DFT results

formula & case & theory & remark & result \\
\hline
wurtzite AlN with 8.33% Mg and 8.33% Ti on the cation sublattice & film orientation (0001), +2% biaxial strain, single quasi-random Al$_{40}$Mg$_{4}$Ti$_{4}$N$_{48}$ supercell, mono-domain & GGA-PBEsol & the same calculation in r2SCAN+rVV10 missed its lab check & effective d$_{33}$ of a film clamped by its substrate, along the film normal 11.19 pm/V \\
wurtzite AlN with 8.33% Ca and 8.33% Ti on the cation sublattice & film orientation (0001), +3% biaxial strain, single quasi-random Al$_{40}$Ca$_{4}$Ti$_{4}$N$_{48}$ supercell, mono-domain & DFT-LDA & the same calculation in r2SCAN+rVV10 missed its lab check & effective d$_{33}$ of a film clamped by its substrate, along the film normal 14.11 pm/V \\
Sr-doped polar orthorhombic Hf$_{0.5}$Zr$_{0.5}$O$_{2}$ (Pca2₁) with Sr on 3.12% of cation sites and charge-compensating vacancies on 1.56% of O sites & one Zr$_{16}$Hf$_{15}$SrO$_{63}$ quasi-random supercell as a single-domain (001) film, equibiaxial strain of +1%, Voigt axes set with 1 on the long axis and 3 on the polarization vector counted from the fluorite structure & r²SCAN & not checked against measurements & effective d$_{33}$ of a film clamped by its substrate, along the film normal -4.62 pm/V \\
Sn-substituted Pca2₁ HfO$_{2}$, 18.8% of cation sites & 0 GPa, Hf$_{26}$Sn$_{6}$O$_{64}$ quasirandom supercell, single configuration, single domain, 1-axis on the long axis, 3-axis on the polarization vector as defined from cubic fluorite & HSE & not checked against measurements & d$_{33}$,f of a substrate-clamped film along the c axis -8.34 pm/V \\
cation-deficient wurtzite AlN with 2.08% of cation sites vacant to compensate Zr on 6.25% of cation sites & film orientation (0001), -3% biaxial strain, single quasi-random Al$_{44}$Zr$_{3}$N$_{48}$ supercell, mono-domain & r2SCAN+rVV10 & this method missed its lab check & effective d$_{33}$ of a film clamped by its substrate, along the film normal 5.25 pm/V \\
polar orthorhombic (Pca21) ZrO$_{2}$ & coherently strained (111) film, -3% biaxial, single ferroelectric domain, 1-axis long, 3-axis parallel to the fluorite-referenced polarization & GGA-PBEsol & not checked against measurements & effective d$_{33}$ of a film clamped by its substrate, along the film normal -4.50 pm/V \\
polar orthorhombic (Pca21) HfO$_{2}$ & coherently strained (101) film, +2% biaxial, single ferroelectric domain, 1-axis long, 3-axis parallel to the fluorite-referenced polarization & GGA-PBEsol & not checked against measurements & effective d$_{33}$ of a film clamped by its substrate, along the film normal -2.49 pm/V \\
Ti-substituted Pca2₁ HfO$_{2}$, 6.25% of cation sites & one Hf$_{30}$Ti$_{2}$O$_{64}$ quasi-random supercell as a single-domain (111) film, equibiaxial strain of 0%, Voigt axes set with 1 on the long axis and 3 on the polarization vector counted from the fluorite structure & r2SCAN+rVV10 & not checked against measurements & effective d$_{33}$ of a film clamped by its substrate, along the film normal -1.44 pm/V \\
Mg-substituted wurtzite ZnO (16.7% cation-site substitution) & film orientation (0001), 0% biaxial strain, single quasi-random Zn$_{40}$Mg$_{8}$O$_{48}$ supercell, mono-domain & DFT-LDA & the same calculation in r2SCAN+rVV10 missed its lab check & effective d$_{33}$ of a film clamped by its substrate, along the film normal 6.14 pm/V \\
polar orthorhombic (space group No. 29) ZrO$_{2}$ co-substituted with Y (6.25% of cation sites) and Ti (3.12% of cation sites) plus compensating O-site vacancies (1.56% of O sites) & 0 GPa, Zr$_{29}$Y$_{2}$TiO$_{63}$ quasirandom supercell, single configuration, single domain, 1-axis on the long axis, 3-axis on the polarization vector as defined from cubic fluorite & r²SCAN & not checked against measurements; functionals disagree widely & d$_{33}$,f of a substrate-clamped film along the c axis -4.39 pm/V \\
La-substituted wurtzite GaN (33.3% cation-site substitution) & film orientation (0001), +2% biaxial strain, single quasi-random Ga$_{32}$La$_{16}$N$_{48}$ supercell, mono-domain & r²SCAN & the same calculation in r2SCAN+rVV10 missed its lab check; functionals disagree widely & effective d$_{33}$ of a film clamped by its substrate, along the film normal 5.72 pm/V \\
wurtzite AlN with 16.7% Ca and 16.7% Hf on the cation sublattice & film orientation (0001), -2% biaxial strain, single quasi-random Al$_{32}$Ca$_{8}$Hf$_{8}$N$_{48}$ supercell, mono-domain & r2SCAN+rVV10 & this method missed its lab check & effective d$_{33}$ of a film clamped by its substrate, along the film normal 4.93 pm/V \\